Simulation summary

polar orthorhombic (Pca21) HfO2 with Sr on 3.12% of the cation sites and Mo on 3.12% of the cation sites, stress-free, one quasi-random Hf30SrMoO64 cell, single domain, axis 1 the long one and 3 along the polarization as counted from fluorite; r2SCAN+rVV10 (remark: not checked against measurements); e33 piezoelectric coefficient -1.54 C/m²; e31 piezoelectric coefficient -2.20 C/m²; e32 piezoelectric coefficient -1.62 C/m²; e15 piezoelectric coefficient -0.29 C/m²; e24 piezoelectric coefficient 0.69 C/m²
polar orthorhombic (Pca21) ZrO2 with Sn on 6.25% of the cation sites, (111) film, -2% biaxial strain, Zr30Sn2O64 SQS cell, single domain, axis 1 = long axis, axis 3 ∥ P (fluorite reference); r2SCAN+rVV10 (remark: not checked against measurements); e33 piezoelectric coefficient -2.32 C/m²; e31 piezoelectric coefficient -1.54 C/m²; e32 piezoelectric coefficient -2.10 C/m²; e15 piezoelectric coefficient -0.20 C/m²; e24 piezoelectric coefficient 0.68 C/m²
polar Pca2₁ HfO2 with cation-site fractions of 3.12% Si and 3.12% Ce, fully relaxed, one Hf30SiCeO64 special quasirandom structure (SQS), single-domain, x_1 along the long axis and x_3 along P, with P referenced to fluorite; r2SCAN (remark: not checked against measurements); e33 piezoelectric coefficient -1.46 C/m²; e31 piezoelectric coefficient -2.19 C/m²; e32 piezoelectric coefficient -1.45 C/m²; e15 piezoelectric coefficient -0.42 C/m²; e24 piezoelectric coefficient 0.93 C/m²
Zn and Hf co-doped wurtzite GaN (8.33% and 8.33% of cation sites, respectively), single-domain (0001) epitaxial film, +2% biaxial strain, alloy modeled by one Ga40Zn4Hf4N48 SQS; PBEsol (remark: not checked against measurements); e33 piezoelectric coefficient 1.51 C/m²; e31 piezoelectric coefficient -0.32 C/m²; e15 piezoelectric coefficient -0.17 C/m²; e31,f -0.82 C/m²